First-principles data

Q: What does PBEsol on r2SCAN+rVV10 geometries give for a short-circuited TiC(111)/ZnO(0001)/TiC(111) capacitor with a wurtzite film and C-terminated electrodes (single-domain slab with 8 cation planes, TiC in the NaCl structure strained to fit it, atomically abrupt interfaces) (remark: not checked against measurements; the electrode is strained by up to 5.7%; an electrode reconstructed; sensitive to the k-mesh; a band edge is near the Fermi level in r2SCAN+rVV10, so carriers may spill into the film)?
A: The out-of-plane electric field in the film (negative if it opposes the polarization) is 4.4 MV/cm.

Q: What does r2SCAN+rVV10 give for a wurtzite Al0.67Sc0.33N(0001) capacitor with short-circuited Pt(111) electrodes (N = 8 cation planes, ordered alloy, minority cation in zigzag chains, fcc Pt strained to the film, abrupt monodomain model, Mo monolayer substituted for the interfacial electrode plane at the top, polarization directed at the top interface) (remark: not checked against measurements; an electrode reconstructed)?
A: The out-of-plane electric field in the film (negative if it opposes the polarization) is -1.8 MV/cm.

Task: estimate the LDA on r2SCAN+rVV10 geometries result for a shorted capacitor of polar (Pca21) Hf0.5Zr0.5O2 (001) between Ti-ended TiN(111) electrodes (8 cation planes thick, ordered alloy, rock-salt TiN strained to fit the film, single domain, polarization counted from cubic fluorite, with Sn in place of all the outermost cations at its top interface, polarized toward the top interface) (remark: not checked against measurements; an interface reacted).
Answer: out-of-plane electric field in the film (negative if it opposes the polarization) 4.3 MV/cm

Q: What does TASK on r2SCAN+rVV10 geometries give for the short-circuited Ru(0001)/Pca2_1-Hf0.5Zr0.5O2(111)/Ru(0001) heterostructure (6-cation-plane ordered-alloy film, hcp Ru electrodes strained to the film's in-plane lattice, abrupt monodomain model, P referenced to cubic fluorite, top electrode's interfacial plane replaced by Ta, polarization directed toward the top interface) (remark: not checked against measurements; the film became distorted at an interface)?
A: The out-of-plane electric field in the film (negative if it opposes the polarization) is -4.1 MV/cm.

Task: estimate the PBEsol on r2SCAN+rVV10 geometries result for FE PbTiO3 (tetragonal, P4mm, (001) orientation) between the Ni-terminated faces of two NiAl(001) electrodes shorted together (thickness 16 cation planes, TiO2 at the lower interface and PbO at the upper, CsCl-type NiAl electrodes at the film's in-plane lattice constant, abrupt interfaces, one domain, P↑ pointing at the top interface) (remark: not checked against measurements).
Answer: out-of-plane electric field in the film (negative if it opposes the polarization) -1.7 MV/cm

Task: estimate the r2SCAN+rVV10 result for the short-circuited Mo(110)/Pca2_1-Hf0.5Zr0.5O2(001)/Mo(110) heterostructure (8 cation planes thick, ordered alloy, bcc Mo strained to fit the film, single domain, polarization counted from cubic fluorite, with Si in place of all the outermost cations at its top interface, polarized toward the top interface) (remark: not checked against measurements; an interface reacted).
Answer: out-of-plane electric field in the film (negative if it opposes the polarization) -3.1 MV/cm

Task: estimate the r2SCAN+rVV10 result for the short-circuited W(110)/Pca2_1-ZrO2(001)/W(110) heterostructure (8 cation planes thick, bcc W strained to fit the film, abrupt single-domain model, polarization counted from cubic fluorite, with 1 O removed for each outermost cation at its top interface, polarized away from the top interface) (remark: not checked against measurements).
Answer: out-of-plane electric field in the film (negative if it opposes the polarization) 3.6 MV/cm

Task: estimate the RPBE on r2SCAN+rVV10 geometries result for (001)-oriented polar orthorhombic ZrO2 (space group Pca2_1) between short-circuited titanium-terminated TiN(111) electrodes (8 cation planes thick, rock-salt TiN strained to fit the film, abrupt single-domain model, polarization counted from cubic fluorite, with 1/2 N added for each outermost cation at its top interface, polarized away from the top interface) (remark: not checked against measurements; a band edge is near the Fermi level in r2SCAN+rVV10, so carriers may spill into the film).
Answer: out-of-plane electric field in the film (negative if it opposes the polarization) -3.4 MV/cm